First-principles data

| Compound | Space group | System | Functional | Remark | Result |
|---|---|---|---|---|---|
| TaPt2SSe5 | P3m1 | - | r2SCAN+D3(BJ) | - | density of states within about 0.4 eV of the Fermi level 0.234 states/eV per atom |
| Cd3 O8 Sn2 Zn1 | Pm | - | N12 | - | calculated widest gap near the Fermi level 0.916 eV; calculated gap between filled and empty levels 0.916 eV |
| InAl2GaAs2Sb2 | Cm | - | HSE06 hybrid DFT | - | volume 27.2 Å³/atom |
| ordered MnAl1.5Ga1.5 | C222 | - | HSE06 hybrid DFT | - | net magnetic moment 0.91 μB/atom |
| Mg4Y3Cu2 | - | (001) film, about 8 Å thick (on the ordered crystal's own axes), with La for the outermost Y | DFT (PBEsol) | doubtful | density of states within about 0.2 eV of the Fermi level 0.754 states/eV per atom |
| Ga2 S1 Se1 Te1 | Cm | point defect P_S, 1 in 6 | HSE06 hybrid DFT | - | calculated widest gap near the Fermi level 1.541 eV; calculated gap between filled and empty levels 0.000 eV |
| Al1 Ga1 O8 Sb2 | Cm | - | r2SCAN meta-GGA | - | energy of mixing from GaSbO4 and AlSbO4 in the C2/m structure 4.190 meV/atom |
| O6 Th1 Ti1 Zr1 | Cm | - | DFT (PBEsol) | doubtful | mean electron effective mass 3.24 m_e |